Calculations on the (001) surface of LiTlBa2Mg4W2O8(PO4)4 [C2] (against: GaN) with band alignment (HSE06, as a correction to r2SCAN+rVV10) yield a HSE06 conduction band offset relative to GaN of -3.36 eV, a HSE06 valence band offset (hole barrier) from GaN of 4.16 eV and a lower of the HSE06 electron and hole injection barriers from GaN of -3.36 eV. Calculations on a (101)-oriented LuMgAlO4 surface [Pnma] (against: GaN) with band alignment (HSE06, as a correction to r2SCAN) yield a HSE06 conduction band offset relative to GaN of 1.31 eV, a HSE06 valence band offset (hole barrier) from GaN of 1.00 eV and a HSE06 limiting barrier height from GaN at the most stable surface of 1.00 eV. With band alignment (HSE06, as a correction to r2SCAN+rVV10), we obtain for a (001)-oriented CaHg3Cd3O6(OH)Cl surface [C2/m] (against: GaN) a HSE06 conduction band offset relative to GaN of -4.23 eV, a HSE06 valence band offset (hole barrier) from GaN of 2.69 eV and a lower of the HSE06 electron and hole injection barriers from GaN of -4.23 eV. Calculations on the (010) surface of Sr2LaTaO6 [Pc] with band alignment (HSE06, as a correction to r2SCAN) yield a HSE06 conduction band offset relative to GaN of 2.49 eV, a HSE06 valence band offset (hole barrier) from GaN of 0.07 eV and a HSE06 limiting barrier height from GaN at the most stable surface of 0.07 eV.